Simulation summary

- Si_Mo substitutional defect at the coincidence-site interface of tetragonal-phase MoSi₂(110) and N-terminated TiN(111), 0.71 nm² per antisite atom, 4:9 surface unit cells, rotation angle 0.1°, misfit strains of 0.9% and 0.6% taken up by TiN: RPBE (remark: not checked against measurements; an idealized interface, with no sites tried inside the TiN; the antisite atom relaxes over 1 Å off that site) min E_seg vs. substitutional solute in bulk MoSi₂ (E_seg < 0: segregation favored) -5.11 eV
- P substituting for Mo at the (211) twin boundary in C11b MoSi₂, Mo-site substitution at the loosest site, GB area per solute 0.85 nm²: r²SCAN (remark: not checked against measurements) solute binding energy relative to a substitutional site in bulk MoSi₂, negative if bound -2.01 eV
- S substituting for Si at the metastable form of the coincidence interface of tetragonal MoSi2(110) with O-terminated α-quartz SiO2(0001), substituting for Si 0.2 Å from the interface plane, one solute atom per 1.59 nm², matched at 9:7 surface cells, rotated by 19°, SiO2 strained by 4.4% and 4%: r²SCAN (remark: not checked against measurements; an idealized interface, with no sites tried inside the SiO2; the partner has distorted; the clean interface may be only metastable; the host has moments that may be an artifact; the solute relaxes over 1 Å off that site) solute binding energy relative to a substitutional site in bulk MoSi₂, negative if bound -2.33 eV
- sulfur on Si sites in the tetragonal MoSi₂(110) / Ta-terminated WC-type TaN(0001) coincidence interface, one solute per 0.71 nm² of interface, lattice-matched at 4:9 surface cells with a 0.1° twist, mismatch strain of 2.8% and 2.5% taken up by TaN: RPBE (remark: not checked against measurements; an idealized interface, with no sites tried inside the TaN) min E_seg vs. substitutional solute in bulk MoSi₂ (E_seg < 0: segregation favored) -0.97 eV
- Si substituting for Mo at the coincidence interface of tetragonal MoSi2(110) with Si-terminated 3C-SiC(111), substituting on the most compressed Mo site, one antisite atom per 0.71 nm², matched at 4:9 surface cells, rotated by 0.1°, SiC strained by -2% and -2.3%: r²SCAN (remark: not checked against measurements; an idealized interface, with no sites tried inside the SiC) solute binding energy relative to a substitutional site in bulk MoSi₂, negative if bound -1.76 eV
- S substituting for Mo at the coincidence interface of tetragonal MoSi2(110) with bcc Ta(110), one solute atom per 1.06 nm², matched at 3:7 surface cells, rotated by 24.7°, Ta strained by 1.4% and -3.1%: RPBE (remark: not checked against measurements; an idealized interface, with no sites tried inside the Ta; the solute relaxes over 1 Å off that site) min E_seg vs. substitutional solute in bulk MoSi₂ (E_seg < 0: segregation favored) -2.65 eV